{"compound": "F₂O₆P₂Zr", "space_group": "P3̄m1", "system": "two-dimensional crystal, number of layers: 2", "method": "r2SCAN+D3(BJ)-ATM", "cleavage energy [J m-2]": 0.24}
{"compound": "S₂Zr", "space_group": "R3̄m", "system": "two-dimensional crystal, number of layers: 4", "method": "vdW-DF3-opt1", "cleavage energy [J m-2]": 0.29}
{"compound": "TeSe2", "space_group": "C2", "system": "sheet, 2 layers", "method": "rVV10", "cleavage energy [J m-2]": 0.52}
{"compound": "PS₃Zn", "space_group": "R3̄", "system": "two-dimensional crystal, number of layers: 2", "method": "HSE06+D3", "cleavage energy [J m-2]": 0.23}
{"compound": "TaTe₂", "space_group": "P6̄m2", "system": "two-dimensional crystal, number of layers: 2", "method": "rVV10", "cleavage energy [J m-2]": 0.50}
{"compound": "Br₃LiSn", "space_group": "Cmc2₁", "system": "two-dimensional crystal, layer number N = 1", "method": "r2SCAN+rVV10", "cleavage energy [J m-2]": 0.18}
{"compound": "MgO₈Sn₇", "space_group": "Amm2", "system": "two-dimensional crystal, layer number N = 1", "method": "rev-vdW-DF2", "cleavage energy [J m-2]": 0.38}
{"compound": "CaMgP₂Se₆", "space_group": "R3", "system": "two-dimensional crystal, number of layers: 4", "method": "HSE06+D3", "cleavage energy [J m-2]": 0.19}
{"compound": "kaolinite (Al₂H₄O₉Si₂)", "system": "two-dimensional crystal, layer number N = 1", "method": "rev-vdW-DF2", "cleavage energy [J m-2]": 0.51}
{"compound": "GeO", "space_group": "Pmn2₁", "system": "two-dimensional crystal, layer number N = 1", "method": "rVV10", "cleavage energy [J m-2]": 0.40}
{"compound": "Bi₂SSe₂", "space_group": "R3m", "system": "two-dimensional crystal, number of layers: 2", "method": "rVV10", "cleavage energy [J m-2]": 0.42}
{"compound": "Br₂ClIn", "space_group": "P1", "system": "two-dimensional crystal, number of layers: 2", "method": "rVV10", "cleavage energy [J m-2]": 0.24}
{"compound": "MoS₂Se₂W", "space_group": "P2/m", "system": "two-dimensional crystal, layer number N = 1", "method": "PET-MAD-S 1.6+D3(BJ) (machine-learned potential)", "cleavage energy [J m-2]": 0.45}
{"compound": "WMoO6", "space_group": "Pm", "system": "sheet, 1 layer", "method": "rev-vdW-DF2", "cleavage energy [J m-2]": 0.30}
{"compound": "NbS₅Se₅W₄", "space_group": "Cm", "system": "two-dimensional crystal, layer number N = 1", "method": "r2SCAN+D3(BJ)", "cleavage energy [J m-2]": 0.48}
{"compound": "BiInTe₃", "space_group": "P2₁/m", "system": "two-dimensional crystal, number of layers: 2", "method": "HSE06+D3", "cleavage energy [J m-2]": 0.15}